Computed values

(0001) Rh2Pt surface (P-3m1), 13.2 Å film by r2SCAN+SOC => surface energy σ 2.5 J m⁻²
SrLa2P (R3m), (11-20) surface, 4.1 Å film by r2SCAN+rVV10+SOC (remark: doubtful: it includes the strain energy of another functional's geometry) => surface energy σ 0.8 J m⁻²
(10-10) LuPtSn surface (P-62m), 19.1 Å film by r2SCAN+SOC (remark: doubtful: it includes the strain energy of another functional's geometry) => surface energy σ 1.4 J m⁻²
HfSi2 (P6222), (11-20) surface, 10.6 Å film by MS-B86bl (remark: doubtful: it includes the strain energy of another functional's geometry) => surface energy σ 1.8 J m⁻²
(11-20) TiNbAlN surface (P-6m2), 6.0 Å film by HSE06 hybrid DFT (remark: doubtful: it includes the strain energy of another functional's geometry) => surface energy σ 2.3 J m⁻²
(010) Y3Sn7 surface (Cmmm), 13.1 Å film by HSE06 hybrid DFT (remark: doubtful: it includes the strain energy of another functional's geometry) => surface energy σ 1.1 J m⁻²
(10-11) Ni3Ge2 surface (R-3m), 8.3 Å film by r2SCAN+rVV10 => surface energy σ 1.7 J m⁻²
(110) ordered AgCl0.5Br0.5 surface (I-42d), 10.6 Å film by GGA-PBEsol => surface energy σ 0.1 J m⁻²
(001) B1 americium monophosphide surface, 8.4 Å film by r2SCAN meta-GGA => surface energy σ 0.8 J m⁻²
indium monobismuthide (InBi) (I4/m), (110) face, 8.5 Å film by PET-OMAD-S (machine-learned potential) => surface energy σ 0.4 J m⁻²
(110) PtAg2Cu3 surface (Pmmm), 6.6 Å film by rMS-RPBEl (remark: doubtful: it includes the strain energy of another functional's geometry) => surface energy σ 1.1 J m⁻²
(100) ScInZnSe3 surface (P2_1/m), 14.6 Å film by GGA-PBEsol => surface energy σ 0.3 J m⁻²